Calculated properties

4H-SiC [P63mc], Pd on Si's site, 4H polytype, charge 0, spin 1, on the hexagonal site of Si, about Cs symmetry | DD-PBE0 on HSE06 geometries (remark: the ground state is unsure) | total spin population on the C atoms 1.18 electrons | total spin population on the Pd atoms 0.58 electrons | total spin population on the Si atoms 0.23 electrons
diamond (C), Ge–vacancy pair, Q = 0, S = 1, symmetry ≈ D3d | DD-PBE0 on HSE06 geometries | total spin population on the C atoms 2.01 electrons | total spin population on the Ge atoms -0.01 electrons